{"formula": "Cu₂ZrSe₂S", "sg": "C2/m, monoclinic", "xc": "DFT-r2SCAN", "volume [Å³ per atom]": 20.8}
{"formula": "NiRh₂PtAl₄", "sg": "R-3m, rhombohedral", "xc": "DFT-r2SCAN", "volume [Å³ per atom]": 13.2}
{"formula": "CaPd₇Ge₂", "sg": "I4/mmm, tetragonal", "xc": "DFT-r2SCAN", "volume [Å³ per atom]": 16.7}
{"formula": "Y4SiSb2", "sg": "I-42d", "xc": "r2SCAN+rVV10", "volume [Å³ per atom]": 26.5}
{"formula": "YSc₃Mg₂", "sg": "P4/mmm, tetragonal", "xc": "DFT-r2SCAN", "volume [Å³ per atom]": 25.3}
{"formula": "Y₄CuGa₁₂", "sg": "Im-3m, cubic", "xc": "DFT-r2SCAN", "volume [Å³ per atom]": 18.5}
{"formula": "Bi2MnSe4", "sg": "Fd-3m", "xc": "r2SCAN+rVV10", "volume [Å³ per atom]": 28.7}
{"formula": "Cs3La3PuO8", "sg": "R-3m", "xc": "r2SCAN+U", "volume [Å³ per atom]": 22.1}